(101) face of alpha-cristobalite SiO₂ carrying 4.9 hydroxyls per square nanometre as single silanols, O atom (in C2H7HfO2; bonded to C and Hf; accepting an H bond from O; one of 2 alike) of the adsorbed product of the step O-Hf(OMe)3* → O-HfH(OMe)2* + H2C=O (earlier: Hf(OMe)4 monomer binds at O-H and loses OMe as MeOH), coverage 0.61 per nm²
functional: r2SCAN ΔSCF on r2SCAN+rVV10 geometries
remark: its lab check passed, but had no case like this; the product may have lower forms
O 1s core-electron binding energy (CEBE) from the adsorbate-free substrate's vacuum level on a scale anchored to one measured line: 537.13 eV
binding energy offset of the oxygen 1s photoemission peak from the substrate's own peak: -0.85 eV
initial-state component of the O 1s binding energy shift with respect to the substrate line: -0.42 eV
O 1s XPS shift due to final-state effects, measured from the substrate's own peak: -0.43 eV

hydroxylated α-Al₂O₃(0001) surface with 15.3 bridging OH groups per nm², surface O atom (bonded to 2 Al, and to Si of the adsorbate; accepting an H bond from O; 0.2 Å above the adsorbate-free surface's top heavy atom) beside the adsorbed product of the step O-H* + SiPh(OMe)3 → O-SiPh(OMe)2* + MeOH, coverage 0.73 per nm²
functional: HSE06 ΔSCF on r2SCAN+rVV10 geometries
remark: its lab check passed, but had no case like this; the product may have lower forms
O 1s core-electron binding energy (CEBE) from the adsorbate-free substrate's vacuum level on a scale anchored to one measured line: 535.20 eV
binding energy offset of the oxygen 1s photoemission peak from the substrate's own peak: 1.04 eV

bare monoclinic HfO2(001), surface O atom (bonded to 3 Hf; 2.5 Å below the adsorbate-free surface's top heavy atom) beside reacted H2O (split into OH (on Hf) and H (on O)), coverage 0.95 per nm²
functional: PBEsol ΔSCF on r2SCAN+rVV10 geometries
remark: its lab check passed, but had no case like this; the surface is metastable, as it has a lower form; other products may be lower
O 1s core-electron binding energy (CEBE) from the adsorbate-free substrate's vacuum level on a scale anchored to one measured line: 535.87 eV
binding energy offset of the oxygen 1s photoemission peak from the substrate's own peak: -0.31 eV